Computed values

Crystal, Case, Functional, Remark, "log10 of the attempt frequency in s⁻¹ at 25 °C, including the zero-point energy factor", Intrinsic rate constant at 400 °C with the molecule in place at the bond (log10 of the value in s⁻¹), "log₁₀ of the pseudo-first-order rate constant per bond in s⁻¹, in equilibrium with gas at 1 bar and 400 °C", "log10 of the attempt frequency in s⁻¹ at 400 °C, including the zero-point energy factor", Intrinsic rate constant at 900 °C with the molecule in place at the bond (log10 of the value in s⁻¹), "log₁₀ of the pseudo-first-order rate constant per bond in s⁻¹, in equilibrium with gas at 1 bar and 900 °C"
amorphous Si2N2O, "reaction Si-O + H2O → Si-OH + H-O of one molecule with one Si-O bond, at one 1.63 Å bond picked for a low transition state, with the attacked Si bonded to 3 O and 1 N, and the leaving O to 2 Si at an angle of 122° to the bond", transition-state theory on r2SCAN+rVV10, not checked against measurements; a learned potential made the glass; the attacked bond doesn't fully break; no tunnelling or back reaction, 14.6, 8.2, 4.7, 13.6, 10.2, 4.9